Computed values

formula & case & theory & smallest V-Mo spacing around the V solute [Å] & net atomic charge of the V solute (Bader) [e] & magnetic moment of the V solute (Hirshfeld) [μB] & V$_{Voronoi}$ of the V solute [Å³] \\
\hline
V at the Σ5 (210)[001] symmetric tilt grain boundary in bcc Mo & most stable site, one solute atom per 0.89 nm² & r2SCAN meta-GGA & 2.45 & 0.58 & 0.00 & 15.0 \\